Relaxed structures from a DFT study of Ag on Si's site at the 90° Shockley partial in Si (Fd-3m)

They can include metastable forms and reference structures, such as a clean host or a free molecule. Learned potentials proposed many of the starting structures, and made any amorphous part.

The defect in the dipole's cell (AgSi575, charge -1), relaxed in r2SCAN:
576
Lattice="18.8602 -18.9094 0.0129 21.0645 18.9094 -0.0214 0 0 15.3992" pbc="T T T"
Si 19.648 -16.15 0.013
Si 21.834 -15.346 0.015
Si 21.739 -12.988 0.01
Si 23.923 -12.156 0.011
Si 17.258 -9.847 0.005
Si 23.901 -9.813 0.009
Si 19.483 -9.056 0.008
Si 19.518 -6.696 0.011
Si 26.133 -6.687 0.006
Si 8.26 -5.893 0.003
Si 15.062 -5.912 0.001
Si 21.746 -5.901 0.01
Si 28.345 -5.915 0.031
Si 34.834 -3.653 0.005
Si 28.396 -3.567 0.042
Si 15.165 -3.542 0.003
Si 21.852 -3.543 0.013
Si 3.685 -2.757 0.017
Si 17.438 -2.763 0.006
Si 24.085 -2.747 0.01
Si 17.734 -0.411 0.015
Si 1.091 0.396 0.029
Si 19.972 0.395 -0.001
Si 20.246 2.746 0.009
Si 26.921 2.709 0.022
Si 7.341 2.792 -0.001
Si 13.739 2.895 0.018
Si 29.194 3.34 0.022
Si 22.491 3.543 0.011
Si 36.235 3.529 -0.003
Si 15.947 3.606 0.009
Si 29.322 5.744 -0.003
Si 16.01 5.942 0.013
Si 22.607 5.902 0.005
Si 18.221 6.708 0.006
Si 24.85 6.678 0.005
Si 24.887 9.044 0.001
Si 11.642 9.071 -0.005
Si 18.247 9.054 0.009
Si 13.847 9.835 0.03
Si 20.455 9.846 0
Si 27.123 9.826 0.008
Si 20.425 12.201 0
Si 27.101 12.201 -0.003
Si 16.032 12.927 -0.001
Si 22.633 12.994 -0.006
Si 22.542 15.352 -0.007
Si 18.126 16.124 -0.003
Si 3.355 -0.397 0.078
Si 7.633 0.428 0.068
Si 13.829 12.169 0.065
Si 30.614 -2.847 0.179
Si 13.347 0.611 0.264
Si 31.194 -0.623 0.737
Si 11.133 0.616 1.254
Si 33.389 -0.63 1.703
Si 11.72 -3.436 1.801
Si 10.576 2.868 1.758
Si 16.338 -16.152 1.935
Si 18.534 -15.347 1.94
Si 18.42 -12.991 1.929
Si 25.025 -12.955 1.921
Si 13.883 -12.276 1.92
Si 20.627 -12.198 1.932
Si 13.886 -9.882 1.917
Si 20.597 -9.842 1.93
Si 27.187 -9.812 1.91
Si 9.426 -9.072 1.922
Si 16.125 -9.074 1.932
Si 29.404 -9.086 1.931
Si 22.805 -9.039 1.935
Si 29.402 -6.766 1.941
Si 9.435 -6.66 1.918
Si 16.163 -6.697 1.937
Si 22.836 -6.689 1.935
Si 18.41 -5.913 1.937
Si 25.051 -5.903 1.931
Si 11.684 -5.84 1.861
Si 25.143 -3.552 1.935
Si 4.837 -3.535 1.946
Si 18.516 -3.549 1.942
Si 33.769 -2.92 1.947
Si 20.766 -2.754 1.935
Si 14.056 -2.709 1.907
Si 21.035 -0.402 1.922
Si 27.617 -0.424 1.897
Si 23.3 0.392 1.879
Si 37.732 0.399 1.926
Si 23.565 2.743 1.946
Si 4.08 2.762 1.93
Si 16.957 2.754 1.94
Si 32.703 3.354 1.879
Si 19.181 3.544 1.938
Si 6.23 3.611 1.903
Si 12.708 3.732 1.922
Si 32.707 5.768 1.893
Si 19.289 5.899 1.933
Si 25.967 5.865 1.924
Si 12.73 6.041 1.933
Si 28.239 6.608 1.93
Si 14.944 6.743 1.938
Si 21.513 6.696 1.93
Si 8.341 6.774 1.863
Si 28.257 9.011 1.926
Si 21.552 9.055 1.929
Si 17.153 9.842 1.935
Si 23.776 9.846 1.924
Si 17.123 12.182 1.938
Si 23.755 12.21 1.923
Si 19.314 12.984 1.927
Si 25.979 13.009 1.921
Si 19.224 15.333 1.924
Si 21.406 16.142 1.918
Si 21.098 18.501 1.931
Si 31.597 -6.008 2.033
Si 27.36 -2.778 1.969
Si 7.061 -2.709 1.952
Si 14.527 -0.378 2.01
Si 4.486 0.416 1.997
Si 16.743 0.398 1.964
Si 30.323 2.652 1.989
Si 25.836 3.493 1.95
Si 14.95 9.072 1.951
Si 31.586 -3.685 2.111
Si 6.798 -0.341 2.104
Si 29.814 0.344 2.342
Si 11.233 -0.346 3.46
Si 10.661 -2.656 3.749
Si 34.275 0.332 3.701
Si 9.47 3.688 3.694
Si 15.059 -13.021 3.843
Si 10.542 -9.89 3.847
Si 26.09 -9.062 3.843
Si 12.771 -9.047 3.835
Si 12.79 -6.645 3.818
Si 8.314 -3.398 3.847
Si 24.295 -0.401 3.833
Si 36.583 -0.42 3.795
Si 1.116 0.406 3.848
Si 26.514 0.372 3.788
Si 33.972 2.698 3.792
Si 13.678 2.782 3.829
Si 36.203 3.522 3.818
Si 9.448 6.013 3.765
Si 31.6 6.613 3.83
Si 24.863 6.687 3.843
Si 24.904 9.061 3.844
Si 27.146 9.856 3.841
Si 27.145 12.249 3.838
Si 22.621 12.986 3.845
Si 22.526 15.342 3.842
Si 18.117 16.142 3.845
Si 19.656 -16.145 3.865
Si 21.839 -15.341 3.867
Si 21.735 -12.99 3.858
Si 17.283 -12.22 3.852
Si 23.926 -12.19 3.856
Si 17.259 -9.855 3.852
Si 23.891 -9.847 3.856
Si 19.485 -9.063 3.855
Si 19.521 -6.703 3.856
Si 26.096 -6.734 3.856
Si 28.31 -6.029 3.864
Si 15.052 -5.878 3.86
Si 21.745 -5.904 3.858
Si 8.324 -5.816 3.853
Si 28.335 -3.722 3.876
Si 34.83 -3.623 3.898
Si 15.126 -3.5 3.869
Si 21.851 -3.549 3.857
Si 3.66 -2.762 3.86
Si 24.077 -2.755 3.856
Si 17.419 -2.747 3.869
Si 3.344 -0.403 3.869
Si 17.716 -0.397 3.927
Si 13.428 0.423 3.901
Si 19.986 0.394 3.881
Si 20.244 2.747 3.868
Si 26.968 2.702 3.878
Si 7.299 2.895 3.854
Si 22.484 3.542 3.865
Si 15.892 3.555 3.86
Si 29.343 5.808 3.891
Si 15.984 5.908 3.863
Si 22.615 5.905 3.851
Si 18.2 6.685 3.856
Si 11.64 6.779 3.855
Si 18.235 9.034 3.856
Si 11.636 9.1 3.865
Si 13.855 9.821 3.886
Si 20.442 9.837 3.853
Si 13.842 12.143 3.924
Si 20.415 12.192 3.852
Si 16.026 12.947 3.874
Si 30.47 -2.859 4.043
Si 29.317 3.407 3.963
Si 7.708 0.604 4.12
Si 29.907 -0.609 4.552
Si 9.91 0.608 5.122
Si 27.693 -0.603 5.543
Si 10.444 2.853 5.627
Si 11.71 -3.442 5.735
Si 33.418 -0.431 5.729
Si 37.71 0.394 5.71
Si 8.356 6.755 5.716
Si 21.114 18.51 5.744
Si 16.297 -16.158 5.773
Si 18.508 -15.359 5.783
Si 18.412 -13 5.781
Si 25.024 -12.94 5.795
Si 13.936 -12.217 5.77
Si 20.621 -12.208 5.784
Si 20.587 -9.852 5.784
Si 13.912 -9.84 5.761
Si 27.195 -9.82 5.764
Si 9.427 -9.058 5.775
Si 16.148 -9.054 5.775
Si 22.795 -9.056 5.781
Si 29.4 -9.055 5.801
Si 9.434 -6.656 5.777
Si 16.18 -6.686 5.775
Si 22.819 -6.71 5.785
Si 29.398 -6.732 5.813
Si 18.425 -5.908 5.781
Si 25.03 -5.936 5.782
Si 11.68 -5.841 5.756
Si 25.094 -3.601 5.787
Si 4.822 -3.546 5.773
Si 18.534 -3.549 5.782
Si 27.303 -2.887 5.782
Si 20.784 -2.751 5.785
Si 33.709 -2.794 5.793
Si 7.034 -2.713 5.766
Si 14.017 -2.701 5.817
Si 21.065 -0.401 5.797
Si 4.329 0.409 5.819
Si 16.582 0.404 5.85
Si 23.304 0.404 5.782
Si 16.936 2.748 5.79
Si 4.092 2.774 5.776
Si 23.587 2.755 5.785
Si 19.164 3.538 5.785
Si 25.863 3.528 5.784
Si 32.856 3.498 5.761
Si 6.244 3.634 5.797
Si 12.654 3.587 5.756
Si 12.698 5.934 5.766
Si 19.284 5.896 5.78
Si 25.964 5.895 5.774
Si 32.777 5.872 5.755
Si 14.91 6.7 5.79
Si 21.51 6.69 5.774
Si 28.223 6.663 5.786
Si 14.933 9.04 5.809
Si 21.55 9.049 5.774
Si 28.252 9.049 5.772
Si 17.144 9.812 5.783
Si 23.774 9.838 5.767
Si 17.125 12.151 5.782
Si 23.751 12.202 5.765
Si 19.308 12.985 5.775
Si 25.97 13.002 5.757
Si 19.223 15.342 5.771
Si 21.41 16.146 5.768
Si 31.603 -5.989 5.857
Si 31.579 -3.666 5.919
Si 6.535 -0.376 5.88
Si 14.261 -0.338 5.948
Si 30.627 2.683 5.872
Si 31.234 0.38 6.194
Si 9.818 -0.375 7.307
Si 10.412 -2.685 7.593
Si 26.783 0.346 7.561
Si 34.523 0.371 7.612
Si 9.465 3.68 7.588
Si 9.44 6.004 7.644
Si 19.659 -16.149 7.702
Si 21.842 -15.345 7.709
Si 15.07 -13.003 7.703
Si 21.741 -12.987 7.709
Si 17.291 -12.206 7.708
Si 23.924 -12.155 7.711
Si 10.547 -9.874 7.704
Si 17.262 -9.84 7.707
Si 23.901 -9.813 7.71
Si 12.783 -9.061 7.689
Si 19.488 -9.052 7.709
Si 26.108 -9.027 7.69
Si 12.814 -6.675 7.669
Si 19.522 -6.691 7.712
Si 26.132 -6.687 7.708
Si 8.262 -5.889 7.702
Si 15.07 -5.901 7.702
Si 21.75 -5.898 7.712
Si 28.344 -5.915 7.734
Si 28.392 -3.568 7.747
Si 34.814 -3.637 7.69
Si 8.19 -3.515 7.694
Si 15.169 -3.535 7.704
Si 21.858 -3.538 7.715
Si 3.687 -2.756 7.716
Si 17.442 -2.758 7.707
Si 24.094 -2.744 7.711
Si 17.737 -0.408 7.716
Si 24.459 -0.402 7.653
Si 36.733 -0.413 7.665
Si 1.096 0.397 7.727
Si 19.977 0.396 7.701
Si 20.244 2.747 7.706
Si 27.018 2.709 7.672
Si 34.01 2.706 7.699
Si 7.343 2.792 7.7
Si 13.735 2.895 7.72
Si 29.334 3.439 7.726
Si 22.49 3.546 7.704
Si 36.227 3.541 7.692
Si 15.941 3.606 7.713
Si 29.35 5.837 7.699
Si 16.008 5.941 7.714
Si 22.605 5.904 7.7
Si 31.605 6.634 7.683
Si 11.643 6.749 7.687
Si 18.219 6.708 7.707
Si 24.847 6.685 7.696
Si 11.641 9.073 7.699
Si 18.247 9.053 7.709
Si 24.885 9.052 7.695
Si 13.846 9.837 7.735
Si 20.454 9.848 7.7
Si 27.116 9.852 7.687
Si 20.425 12.202 7.697
Si 27.098 12.219 7.685
Si 16.024 12.939 7.695
Si 22.633 12.995 7.693
Si 22.544 15.353 7.691
Si 18.11 16.132 7.692
Si 3.359 -0.397 7.777
Si 7.635 0.428 7.768
Si 13.825 12.173 7.773
Si 30.604 -2.827 7.882
Si 13.346 0.611 7.965
Si 31.139 -0.578 8.396
Si 11.133 0.616 8.956
Si 33.355 -0.612 9.374
Si 11.722 -3.431 9.503
Si 10.574 2.868 9.46
Si 16.363 -16.151 9.611
Si 18.552 -15.344 9.624
Si 18.425 -12.989 9.631
Si 25.026 -12.953 9.622
Si 13.892 -12.266 9.626
Si 20.631 -12.194 9.633
Si 13.891 -9.873 9.622
Si 20.601 -9.838 9.632
Si 27.189 -9.807 9.612
Si 9.429 -9.051 9.633
Si 16.13 -9.068 9.634
Si 29.405 -9.077 9.635
Si 22.809 -9.034 9.636
Si 29.404 -6.754 9.648
Si 16.167 -6.692 9.638
Si 22.841 -6.683 9.637
Si 9.437 -6.646 9.624
Si 18.414 -5.909 9.638
Si 25.056 -5.894 9.634
Si 11.688 -5.831 9.565
Si 4.838 -3.535 9.645
Si 18.521 -3.544 9.643
Si 25.152 -3.542 9.639
Si 33.758 -2.901 9.634
Si 14.057 -2.706 9.608
Si 20.773 -2.75 9.636
Si 21.05 -0.398 9.62
Si 27.629 -0.403 9.611
Si 23.322 0.396 9.576
Si 37.727 0.396 9.611
Si 23.599 2.749 9.613
Si 4.082 2.763 9.629
Si 16.958 2.754 9.639
Si 32.726 3.375 9.618
Si 19.183 3.544 9.636
Si 25.884 3.506 9.609
Si 6.231 3.613 9.603
Si 12.706 3.732 9.625
Si 32.716 5.79 9.607
Si 19.291 5.899 9.631
Si 25.971 5.883 9.607
Si 12.73 6.04 9.634
Si 14.944 6.743 9.639
Si 21.514 6.697 9.627
Si 28.218 6.687 9.606
Si 8.342 6.778 9.564
Si 21.553 9.056 9.626
Si 28.248 9.065 9.603
Si 17.153 9.844 9.632
Si 23.777 9.847 9.621
Si 17.122 12.185 9.63
Si 23.756 12.211 9.62
Si 19.314 12.985 9.623
Si 25.98 13.009 9.62
Si 19.222 15.334 9.613
Si 21.406 16.141 9.613
Si 21.095 18.499 9.621
Si 31.594 -5.983 9.738
Si 27.368 -2.759 9.673
Si 7.062 -2.709 9.652
Si 14.527 -0.376 9.71
Si 4.488 0.415 9.698
Si 16.744 0.399 9.664
Si 30.346 2.705 9.738
Si 14.951 9.071 9.652
Si 31.574 -3.652 9.823
Si 6.799 -0.341 9.804
Si 29.817 0.395 10.06
Si 11.233 -0.345 11.162
Si 34.285 0.306 11.386
Si 9.467 3.688 11.395
Si 15.061 -13.029 11.545
Si 12.77 -9.048 11.54
Si 26.099 -9.045 11.544
Si 12.791 -6.645 11.52
Si 10.66 -2.654 11.451
Si 24.316 -0.386 11.537
Si 36.589 -0.432 11.482
Si 1.113 0.404 11.542
Si 26.536 0.412 11.499
Si 34.068 2.672 11.459
Si 13.68 2.782 11.529
Si 22.507 3.541 11.545
Si 36.264 3.518 11.496
Si 22.62 5.904 11.546
Si 29.301 5.898 11.541
Si 9.448 6.013 11.466
Si 31.586 6.606 11.539
Si 24.865 6.686 11.539
Si 24.905 9.061 11.541
Si 27.146 9.859 11.546
Si 20.417 12.191 11.548
Si 27.144 12.25 11.542
Si 22.623 12.984 11.544
Si 22.525 15.34 11.539
Si 18.126 16.134 11.539
Si 19.658 -16.145 11.56
Si 21.841 -15.338 11.565
Si 21.739 -12.986 11.558
Si 17.283 -12.22 11.554
Si 23.931 -12.183 11.556
Si 10.545 -9.895 11.555
Si 17.261 -9.855 11.554
Si 23.899 -9.836 11.557
Si 19.486 -9.06 11.556
Si 19.524 -6.7 11.557
Si 26.113 -6.711 11.558
Si 28.328 -5.987 11.569
Si 15.051 -5.879 11.561
Si 21.749 -5.898 11.559
Si 8.323 -5.813 11.558
Si 28.366 -3.665 11.586
Si 34.835 -3.623 11.58
Si 15.127 -3.5 11.569
Si 21.857 -3.542 11.558
Si 8.313 -3.396 11.55
Si 3.66 -2.766 11.561
Si 17.42 -2.747 11.568
Si 24.085 -2.741 11.558
Si 3.343 -0.405 11.566
Si 17.72 -0.396 11.624
Si 13.428 0.423 11.601
Si 19.991 0.395 11.577
Si 20.26 2.747 11.557
Si 26.975 2.757 11.56
Si 7.296 2.894 11.555
Si 15.894 3.554 11.56
Si 29.261 3.563 11.627
Si 15.987 5.907 11.562
Si 18.203 6.686 11.554
Si 11.64 6.78 11.555
Si 18.236 9.035 11.553
Si 11.637 9.101 11.564
Si 13.855 9.825 11.584
Si 20.444 9.836 11.552
Si 13.843 12.149 11.619
Si 16.028 12.948 11.565
Si 30.497 -2.766 11.764
Si 7.707 0.604 11.821
Si 29.975 -0.462 12.326
Si 9.909 0.608 12.823
Si 27.726 -0.544 13.265
Si 10.444 2.853 13.327
Si 11.71 -3.445 13.436
Si 33.483 -0.482 13.44
Si 37.711 0.386 13.405
Si 32.904 3.305 13.382
Si 32.725 5.729 13.442
Si 8.356 6.757 13.415
Si 21.115 18.508 13.44
Si 16.312 -16.164 13.474
Si 18.516 -15.361 13.485
Si 18.413 -13.002 13.482
Si 25.024 -12.939 13.495
Si 13.888 -12.279 13.466
Si 20.622 -12.206 13.484
Si 13.892 -9.883 13.459
Si 20.591 -9.849 13.483
Si 27.197 -9.818 13.463
Si 9.423 -9.068 13.479
Si 16.131 -9.076 13.475
Si 29.401 -9.051 13.498
Si 22.799 -9.05 13.48
Si 9.432 -6.663 13.479
Si 16.171 -6.702 13.475
Si 22.826 -6.702 13.484
Si 29.403 -6.726 13.51
Si 18.417 -5.916 13.48
Si 25.038 -5.92 13.482
Si 11.678 -5.845 13.458
Si 4.821 -3.553 13.477
Si 18.529 -3.555 13.481
Si 25.109 -3.58 13.487
Si 20.78 -2.753 13.483
Si 27.318 -2.838 13.486
Si 33.743 -2.829 13.501
Si 7.031 -2.712 13.467
Si 14.016 -2.702 13.517
Si 21.062 -0.403 13.494
Si 4.324 0.409 13.518
Si 16.584 0.404 13.547
Si 23.299 0.406 13.479
Ag 30.536 2.611 13.489
Si 16.945 2.748 13.486
Si 4.085 2.774 13.479
Si 23.582 2.758 13.482
Si 19.178 3.537 13.479
Si 25.849 3.531 13.483
Si 6.239 3.634 13.499
Si 12.655 3.587 13.456
Si 12.7 5.933 13.465
Si 19.288 5.896 13.479
Si 25.957 5.895 13.475
Si 14.911 6.699 13.487
Si 21.516 6.687 13.473
Si 28.216 6.658 13.496
Si 14.935 9.04 13.504
Si 21.552 9.047 13.474
Si 28.247 9.04 13.481
Si 17.145 9.812 13.48
Si 23.778 9.833 13.47
Si 17.127 12.152 13.477
Si 23.751 12.198 13.466
Si 19.312 12.981 13.473
Si 25.972 12.993 13.465
Si 19.228 15.336 13.468
Si 21.413 16.144 13.466
Si 31.605 -5.981 13.55
Si 31.594 -3.654 13.612
Si 6.531 -0.376 13.58
Si 14.262 -0.339 13.647
Si 31.41 0.413 14.023
Si 9.816 -0.376 15.007
Si 10.409 -2.687 15.292
Si 34.563 0.343 15.333
Si 26.744 0.353 15.271
Si 9.464 3.68 15.286
Si 9.44 6.004 15.342
Si 15.06 -13.019 15.396
Si 17.282 -12.212 15.404
Si 10.536 -9.924 15.393
Si 12.768 -9.086 15.383
Si 26.108 -9.027 15.388
Si 12.807 -6.693 15.366
Si 8.187 -3.517 15.394
Si 24.438 -0.406 15.357
Si 36.764 -0.423 15.375
Si 34.036 2.673 15.375
Si 31.574 6.563 15.363
Si 11.643 6.748 15.384
